Computed values

At the r²SCAN + SOC level, electrons in the conduction band of β-hafnium nitride bromide shows a Seebeck coefficient at 600 K and a carrier concentration of 1e+18 cm⁻³ of -653 μV/K, a Seebeck coefficient at 600 K and a carrier concentration of 1e+19 cm⁻³ of -454 μV/K, a Seebeck coefficient at 600 K and a carrier concentration of 1e+20 cm⁻³ of -256 μV/K and a Seebeck coefficient at 600 K and a carrier concentration of 1e+21 cm⁻³ of -71 μV/K.
According to r²SCAN + SOC, holes in AuTeI in P21/c (remark: The undoped crystal's own electrons and holes change the coefficient by 10 μV/K or more up to 10¹⁸ per cm³ at 600 K and up to 10¹⁹ at 900 K, and the second set's often at heavier doping and lower temperature too. Those values hang on the gap, and on giving electrons and holes the same relaxation time. r2SCAN usually makes a gap too narrow. HSE06 gives these bands a gap of 1.15 eV) has a Seebeck coefficient at 600 K and a carrier concentration of 1e+18 cm⁻³ of 667 μV/K, a Seebeck coefficient at 600 K and a carrier concentration of 1e+19 cm⁻³ of 480 μV/K, a Seebeck coefficient at 600 K and a carrier concentration of 1e+20 cm⁻³ of 287 μV/K and a Seebeck coefficient at 600 K and a carrier concentration of 1e+21 cm⁻³ of 123 μV/K.
At the r²SCAN + SOC level, electrons in the conduction band of AgRhSe2 in R-3m, #166 (remark: The undoped crystal's own electrons and holes change the coefficient by 10 μV/K or more up to 10¹⁹ per cm³ at 600 K and up to 10²⁰ at 900 K, and the second set's often at heavier doping and lower temperature too. Those values hang on the gap, and on giving electrons and holes the same relaxation time. r2SCAN usually makes a gap too narrow. HSE06 gives these bands a gap of 0.70 eV) shows a Seebeck coefficient at 600 K and a carrier concentration of 1e+18 cm⁻³ of -301 μV/K, a Seebeck coefficient at 600 K and a carrier concentration of 1e+19 cm⁻³ of -320 μV/K, a Seebeck coefficient at 600 K and a carrier concentration of 1e+20 cm⁻³ of -184 μV/K and a Seebeck coefficient at 600 K and a carrier concentration of 1e+21 cm⁻³ of -63 μV/K.
According to HSE06 + SOC, holes in Ba2MgAsP in Cmc21 has a Seebeck coefficient at 600 K and a carrier concentration of 1e+18 cm⁻³ of 608 μV/K, a Seebeck coefficient at 600 K and a carrier concentration of 1e+19 cm⁻³ of 412 μV/K, a Seebeck coefficient at 600 K and a carrier concentration of 1e+20 cm⁻³ of 234 μV/K and a Seebeck coefficient at 600 K and a carrier concentration of 1e+21 cm⁻³ of 97 μV/K.
According to r²SCAN + SOC, holes in BaTa2O6 in Pmma has a Seebeck coefficient at 600 K and a carrier concentration of 1e+18 cm⁻³ of 800 μV/K, a Seebeck coefficient at 600 K and a carrier concentration of 1e+19 cm⁻³ of 602 μV/K, a Seebeck coefficient at 600 K and a carrier concentration of 1e+20 cm⁻³ of 404 μV/K and a Seebeck coefficient at 600 K and a carrier concentration of 1e+21 cm⁻³ of 205 μV/K.
According to r²SCAN + SOC, electrons in MgSb2F12 in P-1 has a Seebeck coefficient at 600 K and a carrier concentration of 1e+18 cm⁻³ of -555 μV/K, a Seebeck coefficient at 600 K and a carrier concentration of 1e+19 cm⁻³ of -358 μV/K, a Seebeck coefficient at 600 K and a carrier concentration of 1e+20 cm⁻³ of -173 μV/K and a Seebeck coefficient at 600 K and a carrier concentration of 1e+21 cm⁻³ of -46 μV/K.
At the HSE06 + SOC level, holes in YAuGe in P63mc shows a Seebeck coefficient at 600 K and a carrier concentration of 1e+18 cm⁻³ of -25 μV/K, a Seebeck coefficient at 600 K and a carrier concentration of 1e+19 cm⁻³ of -23 μV/K and a Seebeck coefficient at 600 K and a carrier concentration of 1e+20 cm⁻³ of -6 μV/K.
According to HSE06 + SOC, electrons in the conduction band of double perovskite Ca2ScNbO6 has a Seebeck coefficient at 600 K and a carrier concentration of 1e+18 cm⁻³ of -696 μV/K, a Seebeck coefficient at 600 K and a carrier concentration of 1e+19 cm⁻³ of -500 μV/K, a Seebeck coefficient at 600 K and a carrier concentration of 1e+20 cm⁻³ of -315 μV/K and a Seebeck coefficient at 600 K and a carrier concentration of 1e+21 cm⁻³ of -158 μV/K.
According to HSE06 + SOC, electrons in the conduction band of antiperovskite Sr3PbO has a Seebeck coefficient at 600 K and a carrier concentration of 1e+18 cm⁻³ of 36 μV/K, a Seebeck coefficient at 600 K and a carrier concentration of 1e+19 cm⁻³ of -42 μV/K and a Seebeck coefficient at 600 K and a carrier concentration of 1e+20 cm⁻³ of -110 μV/K.
According to r²SCAN + SOC, electrons in the conduction band of Cd2Sn2SbP3 in C2, #5 (remark: The undoped crystal's own electrons and holes change the coefficient by 10 μV/K or more up to 10¹⁸ per cm³ at 900 K, and the second set's often at heavier doping and lower temperature too. Those values hang on the gap, and on giving electrons and holes the same relaxation time. r2SCAN usually makes a gap too narrow. HSE06 gives these bands a gap of 0.79 eV) has a Seebeck coefficient at 600 K and a carrier concentration of 1e+18 cm⁻³ of -233 μV/K and a Seebeck coefficient at 600 K and a carrier concentration of 1e+19 cm⁻³ of -97 μV/K.
At the HSE06 + SOC level, electrons in the conduction band of ordered Mg0.75Cd0.25O in Pmn21, #31 shows a Seebeck coefficient at 600 K and a carrier concentration of 1e+18 cm⁻³ of -448 μV/K, a Seebeck coefficient at 600 K and a carrier concentration of 1e+19 cm⁻³ of -254 μV/K and a Seebeck coefficient at 600 K and a carrier concentration of 1e+20 cm⁻³ of -94 μV/K.
According to HSE06 + SOC, electrons in the conduction band of ordered Mg0.5Hg0.5O in R-3m, #166 has a Seebeck coefficient at 600 K and a carrier concentration of 1e+18 cm⁻³ of -647 μV/K, a Seebeck coefficient at 600 K and a carrier concentration of 1e+19 cm⁻³ of -449 μV/K, a Seebeck coefficient at 600 K and a carrier concentration of 1e+20 cm⁻³ of -254 μV/K and a Seebeck coefficient at 600 K and a carrier concentration of 1e+21 cm⁻³ of -85 μV/K.
At the r²SCAN + SOC level, electrons in the conduction band of ZnGa2GeN4 in I-42m, #121 shows a Seebeck coefficient at 600 K and a carrier concentration of 1e+18 cm⁻³ of -368 μV/K, a Seebeck coefficient at 600 K and a carrier concentration of 1e+19 cm⁻³ of -182 μV/K and a Seebeck coefficient at 600 K and a carrier concentration of 1e+20 cm⁻³ of -57 μV/K.
At the r²SCAN + SOC level, holes in the valence band of Sr2Al2O5 in Ima2, #46 shows a Seebeck coefficient at 600 K and a carrier concentration of 1e+18 cm⁻³ of 664 μV/K, a Seebeck coefficient at 600 K and a carrier concentration of 1e+19 cm⁻³ of 466 μV/K, a Seebeck coefficient at 600 K and a carrier concentration of 1e+20 cm⁻³ of 268 μV/K and a Seebeck coefficient at 600 K and a carrier concentration of 1e+21 cm⁻³ of 90 μV/K.
According to r²SCAN + SOC, electrons in GaPO4 in C2221 has a Seebeck coefficient at 600 K and a carrier concentration of 1e+18 cm⁻³ of -501 μV/K, a Seebeck coefficient at 600 K and a carrier concentration of 1e+19 cm⁻³ of -306 μV/K and a Seebeck coefficient at 600 K and a carrier concentration of 1e+20 cm⁻³ of -130 μV/K.
According to HSE06 + SOC, holes in the valence band of Sc(NH3)Cl3 in P-1, #2 has a Seebeck coefficient at 600 K and a carrier concentration of 1e+18 cm⁻³ of 724 μV/K, a Seebeck coefficient at 600 K and a carrier concentration of 1e+19 cm⁻³ of 526 μV/K, a Seebeck coefficient at 600 K and a carrier concentration of 1e+20 cm⁻³ of 330 μV/K and a Seebeck coefficient at 600 K and a carrier concentration of 1e+21 cm⁻³ of 149 μV/K.
At the r²SCAN + SOC level, electrons in Ca2Zn2P3 in C2/m (remark: The undoped crystal's own electrons and holes change the coefficient by 10 μV/K or more up to 10¹⁸ per cm³ at 600 K and up to 10¹⁹ at 900 K, and the second set's often at heavier doping and lower temperature too. Those values hang on the gap, and on giving electrons and holes the same relaxation time. r2SCAN usually makes a gap too narrow. HSE06 gives these bands a gap of 0.98 eV) shows a Seebeck coefficient at 600 K and a carrier concentration of 1e+18 cm⁻³ of -488 μV/K, a Seebeck coefficient at 600 K and a carrier concentration of 1e+19 cm⁻³ of -385 μV/K, a Seebeck coefficient at 600 K and a carrier concentration of 1e+20 cm⁻³ of -192 μV/K and a Seebeck coefficient at 600 K and a carrier concentration of 1e+21 cm⁻³ of -32 μV/K.
At the r²SCAN + SOC level, electrons in the conduction band of BaRu2Ge2 in Fddd, #70 (remark: The undoped crystal's own electrons and holes change the coefficient by 10 μV/K or more up to 10²¹ per cm³ at 300 K, up to 10²¹ at 600 K and up to 10²¹ at 900 K, and the second set's often at heavier doping and lower temperature too. Those values, of which some even have their sign reversed, hang on the overlap, and on giving electrons and holes the same relaxation time. HSE06 gives these bands no gap) shows a Seebeck coefficient at 600 K and a carrier concentration of 1e+18 cm⁻³ of 30 μV/K, a Seebeck coefficient at 600 K and a carrier concentration of 1e+19 cm⁻³ of 30 μV/K, a Seebeck coefficient at 600 K and a carrier concentration of 1e+20 cm⁻³ of 27 μV/K and a Seebeck coefficient at 600 K and a carrier concentration of 1e+21 cm⁻³ of -21 μV/K.
According to r²SCAN + SOC, electrons in the conduction band of yttrium oxyorthogermanate in Pnma, #62 has a Seebeck coefficient at 600 K and a carrier concentration of 1e+18 cm⁻³ of -491 μV/K, a Seebeck coefficient at 600 K and a carrier concentration of 1e+19 cm⁻³ of -296 μV/K and a Seebeck coefficient at 600 K and a carrier concentration of 1e+20 cm⁻³ of -124 μV/K.
At the HSE06 + SOC level, electrons in the conduction band of BaMg2Se3 in Immm, #71 shows a Seebeck coefficient at 600 K and a carrier concentration of 1e+18 cm⁻³ of -472 μV/K, a Seebeck coefficient at 600 K and a carrier concentration of 1e+19 cm⁻³ of -277 μV/K and a Seebeck coefficient at 600 K and a carrier concentration of 1e+20 cm⁻³ of -110 μV/K.
According to r²SCAN + SOC, holes in N2O4 in P-1 has a Seebeck coefficient at 600 K and a carrier concentration of 1e+18 cm⁻³ of 768 μV/K, a Seebeck coefficient at 600 K and a carrier concentration of 1e+19 cm⁻³ of 569 μV/K, a Seebeck coefficient at 600 K and a carrier concentration of 1e+20 cm⁻³ of 371 μV/K and a Seebeck coefficient at 600 K and a carrier concentration of 1e+21 cm⁻³ of 177 μV/K.
According to r²SCAN + SOC, electrons in the conduction band of C16H24AgKN4O12 in I4/m, #87 (remark: The electrons are so heavy that they may hop rather than move in bands, which the calculation assumes) has a Seebeck coefficient at 600 K and a carrier concentration of 1e+18 cm⁻³ of -708 μV/K, a Seebeck coefficient at 600 K and a carrier concentration of 1e+19 cm⁻³ of -510 μV/K, a Seebeck coefficient at 600 K and a carrier concentration of 1e+20 cm⁻³ of -309 μV/K and a Seebeck coefficient at 600 K and a carrier concentration of 1e+21 cm⁻³ of -87 μV/K.
According to HSE06 + SOC, holes in the valence band of ZrRhBi in F-43m, #216 has a Seebeck coefficient at 600 K and a carrier concentration of 1e+18 cm⁻³ of 594 μV/K, a Seebeck coefficient at 600 K and a carrier concentration of 1e+19 cm⁻³ of 397 μV/K, a Seebeck coefficient at 600 K and a carrier concentration of 1e+20 cm⁻³ of 210 μV/K and a Seebeck coefficient at 600 K and a carrier concentration of 1e+21 cm⁻³ of 77 μV/K.
At the r²SCAN + SOC level, holes in the valence band of CrB-type strontium monosilicide in Cmcm, #63 (remark: The undoped crystal's own electrons and holes change the coefficient by 10 μV/K or more up to 10²¹ per cm³ at 300 K, up to 10²¹ at 600 K and up to 10²¹ at 900 K, and the second set's often at heavier doping and lower temperature too. Those values, of which some even have their sign reversed, hang on the overlap, and on giving electrons and holes the same relaxation time. r2SCAN can close a real gap) shows a Seebeck coefficient at 600 K and a carrier concentration of 1e+18 cm⁻³ of -2 μV/K, a Seebeck coefficient at 600 K and a carrier concentration of 1e+19 cm⁻³ of -2 μV/K, a Seebeck coefficient at 600 K and a carrier concentration of 1e+20 cm⁻³ of -1 μV/K and a Seebeck coefficient at 600 K and a carrier concentration of 1e+21 cm⁻³ of 0 μV/K.